Computed values

r²SCAN+D3(BJ)+SOC run on NbAuAl (P-6m2), (11-20) surface, 8.7 Å film (remark: doubtful: the smearing may have much effect on the result) finished: vacuum work function = 4.67 eV